Calculated properties

free pair of neutral copper and iodine atoms, lowest potential curve found, separated-atom asymptote set to zero; scalar-relativistic r2SCAN (remark: not checked against measurements); energy relative to the separated atoms at R = 1.3 Å 37.28 eV; energy relative to the separated atoms at R = 1.4 Å 22.76 eV; energy relative to the separated atoms at R = 1.5 Å 13.34 eV; energy relative to the separated atoms at R = 1.6 Å 7.175 eV; energy relative to the separated atoms at R = 1.8 Å 0.512 eV; energy relative to the separated atoms at R = 2 Å -2.177 eV
isolated In⁰–In⁰ atom pair, lowest potential curve found, separated-atom asymptote set to zero; scalar-relativistic MP2 (remark: not checked against measurements); energy relative to the separated atoms at R = 1.5 Å 31.08 eV; energy relative to the separated atoms at R = 1.6 Å 20.03 eV; energy relative to the separated atoms at R = 1.8 Å 7.999 eV; energy relative to the separated atoms at R = 2 Å 2.646 eV; energy relative to the separated atoms at R = 2.2 Å 0.245 eV; energy relative to the separated atoms at R = 2.4 Å -0.773 eV
free pair of neutral argon and platinum atoms, lowest potential curve found, separated-atom asymptote set to zero; scalar-relativistic CCSD(T) (remark: not checked against measurements); energy relative to the separated atoms at R = 0.4 Å 3775.1 eV; energy relative to the separated atoms at R = 0.45 Å 2666.1 eV; energy relative to the separated atoms at R = 0.5 Å 1928.0 eV; energy relative to the separated atoms at R = 0.6 Å 1078.8 eV; energy relative to the separated atoms at R = 0.7 Å 637.8 eV; energy relative to the separated atoms at R = 0.8 Å 380.5 eV
free pair of neutral xenon and lanthanum atoms, lowest potential curve found, separated-atom asymptote set to zero; scalar-relativistic MP2 (remark: not checked against measurements; less sure, as one determinant describes the pair poorly); energy relative to the separated atoms at R = 1.1 Å 245.6 eV; energy relative to the separated atoms at R = 1.4 Å 93.08 eV
free pair of neutral hydrogen and platinum atoms, lowest potential curve found, separated-atom asymptote set to zero; scalar-relativistic ωB97M-V (remark: not checked against measurements); energy relative to the separated atoms at R = 0.07 Å 8431.7 eV; energy relative to the separated atoms at R = 0.1 Å 4796.1 eV; energy relative to the separated atoms at R = 0.125 Å 3276.2 eV; energy relative to the separated atoms at R = 0.15 Å 2338.1 eV; energy relative to the separated atoms at R = 0.2 Å 1295.6 eV; energy relative to the separated atoms at R = 0.25 Å 789.3 eV
free pair of neutral argon and molybdenum atoms, lowest potential curve found, separated-atom asymptote set to zero; scalar-relativistic r2SCAN (remark: not checked against measurements); energy relative to the separated atoms at R = 1.2 Å 55.80 eV; energy relative to the separated atoms at R = 1.3 Å 38.04 eV; energy relative to the separated atoms at R = 1.4 Å 26.06 eV; energy relative to the separated atoms at R = 1.5 Å 17.95 eV; energy relative to the separated atoms at R = 1.6 Å 12.42 eV; energy relative to the separated atoms at R = 1.8 Å 6.152 eV
an isolated pair of neutral Mo and Cs atoms, lowest electronic state found, relative to the separate atoms; scalar-relativistic ωB97M-V (remark: not checked against measurements); energy relative to the separated atoms at R = 0.8 Å 654.8 eV; energy relative to the separated atoms at R = 0.9 Å 419.4 eV; energy relative to the separated atoms at R = 1 Å 276.8 eV; energy relative to the separated atoms at R = 1.1 Å 184.9 eV; energy relative to the separated atoms at R = 1.2 Å 124.6 eV; energy relative to the separated atoms at R = 1.3 Å 84.77 eV
free pair of neutral arsenic and strontium atoms, lowest potential curve found, separated-atom asymptote set to zero; scalar-relativistic MP2 (remark: not checked against measurements); energy relative to the separated atoms at R = 0.9 Å 241.0 eV; energy relative to the separated atoms at R = 1 Å 159.7 eV; energy relative to the separated atoms at R = 1.1 Å 107.3 eV; energy relative to the separated atoms at R = 1.2 Å 72.08 eV; energy relative to the separated atoms at R = 1.3 Å 48.51 eV; energy relative to the separated atoms at R = 1.4 Å 32.79 eV
free pair of neutral beryllium and scandium atoms, lowest potential curve found, separated-atom asymptote set to zero; scalar-relativistic MP2 (remark: not checked against measurements); energy relative to the separated atoms at R = 1.4 Å 5.996 eV; energy relative to the separated atoms at R = 1.5 Å 4.696 eV; energy relative to the separated atoms at R = 1.6 Å 3.635 eV; energy relative to the separated atoms at R = 2 Å 1.267 eV
free pair of neutral helium and oxygen atoms, lowest potential curve found, separated-atom asymptote set to zero; scalar-relativistic r2SCAN (remark: not checked against measurements); energy relative to the separated atoms at R = 0.05 Å 3431.4 eV; energy relative to the separated atoms at R = 0.07 Å 2214.5 eV; energy relative to the separated atoms at R = 0.1 Å 1350.5 eV; energy relative to the separated atoms at R = 0.125 Å 969.6 eV; energy relative to the separated atoms at R = 0.15 Å 725.7 eV; energy relative to the separated atoms at R = 0.2 Å 435.5 eV
free pair of neutral gallium and platinum atoms, lowest potential curve found, separated-atom asymptote set to zero; scalar-relativistic ωB97M-V (remark: not checked against measurements); energy relative to the separated atoms at R = 0.8 Å 488.0 eV; energy relative to the separated atoms at R = 0.9 Å 297.6 eV
free pair of neutral gallium and yttrium atoms, lowest potential curve found, separated-atom asymptote set to zero; scalar-relativistic Hartree-Fock (remark: not checked against measurements); energy relative to the separated atoms at R = 0.3 Å 7805.2 eV; energy relative to the separated atoms at R = 0.35 Å 5251.6 eV; energy relative to the separated atoms at R = 0.4 Å 3665.2 eV; energy relative to the separated atoms at R = 0.45 Å 2608.1 eV; energy relative to the separated atoms at R = 0.5 Å 1915.7 eV; energy relative to the separated atoms at R = 0.6 Å 1068.1 eV
free pair of neutral titanium and yttrium atoms, lowest potential curve found, separated-atom asymptote set to zero; scalar-relativistic Hartree-Fock (remark: not checked against measurements); energy relative to the separated atoms at R = 2 Å 3.657 eV; energy relative to the separated atoms at R = 2.2 Å 1.982 eV
free pair of neutral xenon and hafnium atoms, lowest potential curve found, separated-atom asymptote set to zero; scalar-relativistic r2SCAN (remark: not checked against measurements; lacks spin-orbit coupling, which matters here); energy relative to the separated atoms at R = 3.25 Å 0.116 eV; energy relative to the separated atoms at R = 3.5 Å 0.061 eV
an isolated pair of neutral Se and Tl atoms, lowest electronic state found, relative to the separate atoms; scalar-relativistic LDA (remark: not checked against measurements; lacks spin-orbit coupling, which matters here); energy relative to the separated atoms at R = 1.1 Å 143.1 eV; energy relative to the separated atoms at R = 1.2 Å 90.37 eV; energy relative to the separated atoms at R = 1.3 Å 57.28 eV; energy relative to the separated atoms at R = 1.4 Å 36.03 eV; energy relative to the separated atoms at R = 1.5 Å 22.12 eV; energy relative to the separated atoms at R = 1.6 Å 12.93 eV
an isolated pair of neutral He and Ru atoms, lowest electronic state found, relative to the separate atoms; scalar-relativistic r2SCAN (remark: not checked against measurements); energy relative to the separated atoms at R = 0.7 Å 67.69 eV; energy relative to the separated atoms at R = 0.8 Å 41.00 eV; energy relative to the separated atoms at R = 0.9 Å 25.18 eV; energy relative to the separated atoms at R = 1 Å 15.46 eV; energy relative to the separated atoms at R = 1.1 Å 9.467 eV; energy relative to the separated atoms at R = 1.2 Å 5.814 eV
free pair of neutral antimony and tellurium atoms, lowest potential curve found, separated-atom asymptote set to zero; scalar-relativistic Hartree-Fock (remark: not checked against measurements); energy relative to the separated atoms at R = 2.4 Å -0.246 eV
free pair of neutral lithium and xenon atoms, lowest potential curve found, separated-atom asymptote set to zero; scalar-relativistic CCSD(T) (remark: not checked against measurements); energy relative to the separated atoms at R = 0.15 Å 5451.2 eV; energy relative to the separated atoms at R = 0.2 Å 3237.3 eV; energy relative to the separated atoms at R = 0.25 Å 2056.3 eV; energy relative to the separated atoms at R = 0.3 Å 1366.8 eV; energy relative to the separated atoms at R = 0.35 Å 951.0 eV; energy relative to the separated atoms at R = 0.4 Å 690.4 eV
free pair of neutral fluorine and chromium atoms, lowest potential curve found, separated-atom asymptote set to zero; scalar-relativistic PBE0 (remark: not checked against measurements); energy relative to the separated atoms at R = 0.125 Å 10605.9 eV; energy relative to the separated atoms at R = 0.15 Å 7708.6 eV; energy relative to the separated atoms at R = 0.2 Å 4406.0 eV; energy relative to the separated atoms at R = 0.25 Å 2731.4 eV; energy relative to the separated atoms at R = 0.3 Å 1815.9 eV; energy relative to the separated atoms at R = 0.35 Å 1274.3 eV
free pair of neutral titanium and gallium atoms, lowest potential curve found, separated-atom asymptote set to zero; scalar-relativistic r2SCAN (remark: not checked against measurements; r2SCAN's free Ti atom has a configuration that isn't the lowest in CCSD(T)); energy relative to the separated atoms at R = 0.9 Å 147.4 eV; energy relative to the separated atoms at R = 1 Å 94.90 eV; energy relative to the separated atoms at R = 1.1 Å 61.21 eV; energy relative to the separated atoms at R = 1.2 Å 39.31 eV; energy relative to the separated atoms at R = 1.3 Å 25.47 eV; energy relative to the separated atoms at R = 1.4 Å 16.65 eV
free pair of neutral nickel and tellurium atoms, lowest potential curve found, separated-atom asymptote set to zero; scalar-relativistic ωB97M-V (remark: not checked against measurements); energy relative to the separated atoms at R = 0.7 Å 672.3 eV; energy relative to the separated atoms at R = 0.8 Å 412.3 eV; energy relative to the separated atoms at R = 0.9 Å 257.0 eV; energy relative to the separated atoms at R = 1 Å 157.6 eV; energy relative to the separated atoms at R = 1.1 Å 96.90 eV; energy relative to the separated atoms at R = 1.2 Å 60.75 eV
free pair of neutral carbon and rhodium atoms, lowest potential curve found, separated-atom asymptote set to zero; scalar-relativistic LDA (remark: not checked against measurements); energy relative to the separated atoms at R = 0.15 Å 8888.7 eV; energy relative to the separated atoms at R = 0.2 Å 5240.6 eV; energy relative to the separated atoms at R = 0.25 Å 3312.6 eV; energy relative to the separated atoms at R = 0.3 Å 2168.9 eV; energy relative to the separated atoms at R = 0.35 Å 1469.9 eV; energy relative to the separated atoms at R = 0.4 Å 1031.0 eV
free pair of neutral phosphorus and vanadium atoms, lowest potential curve found, separated-atom asymptote set to zero; scalar-relativistic MP2 (remark: not checked against measurements); energy relative to the separated atoms at R = 0.45 Å 1000.2 eV; energy relative to the separated atoms at R = 0.5 Å 746.6 eV; energy relative to the separated atoms at R = 0.6 Å 445.3 eV; energy relative to the separated atoms at R = 0.7 Å 283.4 eV; energy relative to the separated atoms at R = 0.8 Å 176.2 eV; energy relative to the separated atoms at R = 0.9 Å 107.0 eV
free pair of neutral calcium and cadmium atoms, lowest potential curve found, separated-atom asymptote set to zero; scalar-relativistic ωB97M-V (remark: not checked against measurements); energy relative to the separated atoms at R = 3.25 Å 0.069 eV